Calculated properties

When HgGeSb2 [R-3m, rhombohedral] is calculated with DFT-PBEsol, the Debye temperature from elastic wave velocities is 189.1 K.
When SrPt2ZnAl [I-4m2, tetragonal] is calculated with MACE-MPA-0 (machine-learned potential) (remark: without LO-TO splitting), the highest phonon wavenumber at q = 0 (without LO–TO splitting) is 256 cm^-1.
When LaSi2Al2 [I4/mmm, tetragonal] is calculated with DFT-r2SCAN, the density of states N(E) averaged over approximately E_F ± 0.2 eV is 0.473 states/eV per atom, the orientationally averaged unscreened plasma frequency is 5.460 eV, the basal-plane Drude plasma energy ħω_p is 4.819 eV, the intraband plasma frequency ω_p (E ∥ c) is 6.557 eV, the ⟨ρλ⟩ (orientational average) is 11.98 10⁻¹⁶ Ω m² and the ρλ perpendicular to the c-axis is 15.17 10⁻¹⁶ Ω m².
We ran PET-OMat-S (machine-learned potential) on MgGa2GeN4 [I-42m] (-0.5% uniaxial strain along [001]) (remark: without LO-TO splitting) and found that its highest phonon wavenumber at q = 0 (without LO–TO splitting) is 681 cm^-1.
We ran r²SCAN+D3(BJ) on ordered HfS1.25Te0.75 [Pm, monoclinic] (+0.8% uniaxial strain along [100]) and found that its volume per atom is 26.1 Å³ per atom.
When BaY3 [P4/mmm] is calculated with DFT-r2SCAN, the computed E_gap is 0.00 eV.
We ran DD-RSH-CAM on RbAgGaF5 [Pmmm] and found that its computed E_gap is 9.32 eV.
We ran DFT-HSE06 on Sc2PdZn [P4/mmm, tetragonal] and found that its computed E_gap is 0.00 eV.